Simulation summary

## interstitial N at the Σ5 (210)[001] symmetric tilt grain boundary in fcc Cu, one N atom per 0.14 nm² of boundary, pulled along its normal at 0 K with the lateral lattice held, 30-site bicrystal 3.6 Å across at its narrowest with boundaries 12 Å apart
r2SCAN meta-GGA results
remark: a rearranged structure's, as it gave way in part first, so it may depend much on the loading steps
average transverse stress at the maximum normal stress, tensile positive: 9.6 GPa
shear stress on the boundary plane at the highest normal stress: 0.0 GPa